YbCmTe<sub>3</sub> (space group Cmcm, orthorhombic) was studied in r2SCAN+rVV10, where its size of the spin moment per ytterbium atom with spin-orbit interaction included equals 0.39 Bohr magnetons, its Cm spin moment magnitude (with SOC) equals 6.69 Bohr magnetons and its net spin magnetisation including spin-orbit coupling equals 6.31 μB per formula unit.